Calculated properties

Within r2SCAN, Ti8CN3 (#10) is found to have a ΔE_f of -1.31 eV per atom.
FeTaO4 (iron orthotantalate) (#12) was studied in LAK, where its calculated band gap equals 1.63 eV.
Within LDA, NbTa2TiO8 (#71) is found to have a N(E) within ~0.4 eV of E_F of 0.529 states/eV per atom.
A sheet of NiO (nickelous oxide) (uniaxial strain ε_yy = +1.6%, y in-plane and ⊥ shortest lattice vector) was studied in PBE, where its N(E) within ~0.2 eV of E_F equals 0.648 states/eV per atom, its spin polarization P close to the Fermi level equals -46.42 %, its highest spin moment of any atom equals 0.971 μB, its strain energy equals 2.346 meV per atom and its in-plane uniaxial stress (+ tensile, − compressive) equals 1.436 N/m.
Within PBE+D3(BJ), AlBN2 (#187) (P = 4.5 GPa) is found to have a cell volume per atom of 10.8 Å^3/atom.
Measurements on MgGeP2 (sphalerite, F-43m) find a band gap of 2.0 eV. MgGeP2 (R-3m) was studied in HSE06, where its calculated band gap equals 0.00 eV.
ZnHgCd2S4 (#156) was studied in Stillinger-Weber (force field), where its K_0 equals 73 GPa.
NaTl-type LiZn (Fd-3m) was studied in PET-OMat-S (machine-learned potential) (remark: without LO-TO splitting), where its highest-frequency Γ mode without LO–TO splitting equals 391 cm-1.
Within PET-MAD-S 1.6 (machine-learned potential), BiAlO3 (R3m) (-2% biaxial strain in the (0001) plane) is found to have a cell volume per atom of 10.8 Å^3/atom.
VWS2Te2 (#156) (ε_biax = +4.5% in the (0001) plane) was studied in r²SCAN+rVV10, where its magnetization M equals 0.18 μB per atom.
P4SeS5 (#8) (P = 2 GPa) was studied in PET-MAD-S 1.6+D3(BJ) (machine-learned potential) (remark: without LO-TO splitting), where its highest-frequency Γ mode without LO–TO splitting equals 456 cm-1.
A sheet of MoWS2Se2 was studied in PBEsol, where its E_vac − E_CBM equals 3.95 eV.
Within PBE, CdZnO2 (Cmmm) (remark: doubtful: the gap is so narrow that the bands may be crossed or inverted) is found to have a calculated E_g (direct) of 0.097 eV.
Within PBEsol, Cd4CaSrSb4 (#12) is found to have a cell volume per atom of 28.8 Å^3/atom.
TiTaVSi6 (P2) (-3% biaxial strain in the (001) plane, other dimensions held) was studied in AM05, where its N(E) within ~0.2 eV of E_F equals 0.263 states/eV per atom, its strain energy equals 41.20 meV per atom and its average in-plane normal stress (+ tensile, − compressive) equals -17.43 GPa.
Within SevenNet-0 (machine-learned potential), GaAuK2I6 (#123) is found to have a ΔE_f of -0.84 eV per atom.
Within PBE, GaAlP2 (P3m1) (at 1.5 GPa) is found to have a lowest Γ-point phonon frequency excluding acoustic modes (imaginary reported as negative) of 90.74 cm-1.
TaAs (I41md) (+1.5% biaxial strain in the (110) plane) was studied in PBEsol, where its strain perpendicular to the (110) plane equals -0.613 %.
Co8Nb2TaTi (#160) (ε_biax = -1.5% in the (0001) plane) was studied in MACE-MPA-0 (machine-learned potential), where its cell volume per atom equals 12.5 Å^3/atom.
PbSiS4 (I-4) was studied in PBE, where its m_h* (harmonic average over directions) equals 0.649 m₀.
Within LAK, TiSiO4 (C2) (remark: doubtful: it includes the strain energy of another functional's geometry) is found to have a ΔE_f of -3.13 eV per atom.
Within vdW-DF, ReMoSe4 (#187) is found to have a N(E) within ~0.2 eV of E_F of 0.567 states/eV per atom, a spin polarization P close to the Fermi level of 18.57 % and a highest spin moment of any atom of 0.420 μB.
Within rev-vdW-DF2, MoSeTe (#6) is found to have a cell volume per atom of 23.0 Å^3/atom.
delta-WN (P-6m2) (+1% uniaxial strain along [1-100]) was studied in PBE, where its N(E) within ~0.2 eV of E_F equals 0.517 states/eV per atom, its average v_F equals 6.983 10⁵ m/s, its strain energy equals 1.525 meV per atom and its tension-positive uniaxial stress equals 5.078 GPa.